Calculated properties

r²SCAN run on non-crystalline Ga-Zn oxide of metal composition Ga:Zn = 1:1, 36 Ga atoms, defect-free, melt-quenched sample 4 (remark: not checked against measurements; a learned potential made the glass) finished: mean initial-state Ga 1s binding-energy shift (of the 28 bonded to 4 O, relative to the mean of all) = 0.01 eV, mean initial-state Ga 1s binding-energy shift (of the 8 bonded to 5 O, relative to the mean of all) = -0.04 eV